{"compound": "AgCuIr", "space_group": "P3m1", "method": "PET-OMat-S (machine-learned potential)", "formation energy from the elements [eV atom⁻¹]": 0.17}
{"compound": "In6O12W", "space_group": "R-3", "system": "+2% uniaxial strain along [11-20]", "method": "HSE06@PBE", "calculated smallest direct gap [eV]": 3.614}
{"compound": "AgInO8Pt3", "space_group": "R3m", "method": "PW91", "atomic volume [Å^3/atom]": 13.3}
{"compound": "PtS4Ti", "space_group": "P2/m", "method": "PBE+D3(BJ)", "min. optical phonon freq. at Γ (imag. as negative) [cm-1]": -204.8}
{"compound": "AlCuTi2", "space_group": "Cmmm", "system": "+3.6% uniaxial strain along [100], other dimensions held", "method": "EAM (force field)", "energy relative to the unstrained structure [meV per atom]": 9.158, "uniaxial stress (tension positive) [GPa]": 4.626}
{"compound": "Sn2Si3Ge5", "space_group": "I-4m2", "method": "GGA-PBEsol", "calculated bandgap energy [eV]": 0.00}
{"compound": "BiSbSe2Te", "system": "sheet", "method": "r2SCAN+rVV10", "CBM depth below vacuum [eV]": 4.69}
{"compound": "ZnSn3O4", "space_group": "P4mm", "system": "at 1 GPa", "method": "rev-vdW-DF2", "volumetric strain [%]": -4.049}